DFT results

SrCuMnSe₃ (strontium copper manganese selenide) [Cmcm], (110) face, 3.7 Å thick layer by hybrid DFT (HSE06) => electron affinity (EA) 4.70 eV
AgBiSF2 [Cmcm], (100) surface, 5.7 Å film by DFT (r2SCAN) => electron affinity (EA) 3.77 eV